Compound & Space group & Case & Theory & Remark & Result \\
\hline
HfZrN2 & P-3m1 & - & SevenNet-0 (machine-learned potential) & - & VRH shear modulus G 106.3 GPa; modulus of elasticity (Hill average) 280.6 GPa; second-order elastic constant C$_{11}$ 387.7 GPa; second-order elastic constant C$_{12}$ 193.0 GPa; second-order elastic constant C$_{13}$ 174.8 GPa; second-order elastic constant C$_{33}$ 484.2 GPa \\
TiSiC$_{2}$ & P3m1, #156 & (0001) plane strained biaxially by +2% & LDA & without LO-TO splitting & highest-frequency Γ mode without LO–TO splitting 821 cm-1 \\